crystal  system  functional  remark  ¹¹⁵In quadrupolar coupling constant C_Q [MHz]
amorphous InGaZnO4 of low density (5.24 g/cm³)  In atom (bonded to 5 O; 3.60 Å from the defect) at an O vacancy (charge 0; the missing O was bonded to 1 In, 1 Ga and 1 Zn; nearest metals Ga at 1.5 Å, Zn at 1.7 Å, In at 2.3 Å, Zn at 3.0 Å and Zn at 3.2 Å)  HSE06 on r2SCAN geometries  such values missed their lab check, which had only other elements; a learned potential made the glass; the structure isn't a minimum in HSE06  -178